Calculated properties

- Mo3Ga3GeSi2 in C2: r²SCAN net magnetization 0.00 Bohr magnetons per atom